According to ωB97X-D3(BJ), the transition state of the gas-phase reaction HfCp2Cl2 + cyclo[NHSiH2NHSiH2] → Hf(NHSiH2NHSiH2(cyclo[CHCHCHCHCH]))CpCl2 (singlet path; second reactant: a molecular model of a silazane ring of two Si; surface modeled: silicon nitride) (remark: another of the model's groups binds in the highest saddle, which may lie too low) has a Hf-Si distance (additional bond between the two reactants) of 2.95 Å, a Hf-Si Mayer bond order (additional bond between the two reactants) of 0.24, a Hf-H distance (additional bond between the two reactants) of 2.16 Å, a Hf-H Mayer bond order (additional bond between the two reactants) of 0.24 and a C-Si distance (additional bond between the two reactants) of 2.43 Å.